* dissociative electron ionisation of an isolated C$_{2}$H$_{5}$F molecule giving neutral CH$_{2}$FCH$_{2}$, H⁺ and 2 outgoing electrons, parent molecule: fluoroethane: CCSD(T)//ωB97X-D3(BJ) 0 K thermochemical threshold energy 17.96 eV
* amorphous In-Ga-Zn oxide (In:Ga:Zn = 5:1:3), In atom (bonded to 5 O at 2.07 to 2.17 Å) (the lower in coupling of 2 such), defect-free, quenched sample 4: LAK on r²SCAN geometries (remark: such values missed their lab check, which had only other elements; a learned potential made the glass; the sign means little, as η is near 1) C_Q(¹¹⁵In) 192 MHz